Calculated properties

| compound | symmetry | theory | result |
|---|---|---|---|
| M-TaEuO4 | - | r²SCAN | nearest neighbours (Ta–O) 1.86 Å; nearest neighbours (Eu–O) 2.35 Å |
| β-B2O3 | No. 36 | r²SCAN | nearest neighbours (B–O) 1.38 Å |
| ZnIrF6 | R-3 | r²SCAN | nearest neighbours (Ir–F) 1.95 Å; nearest neighbours (Zn–F) 2.02 Å |
| V4SiSe4S4 | F-43m | r²SCAN | nearest neighbours (V–S) 2.30 Å; nearest neighbours (Si–Se) 2.31 Å |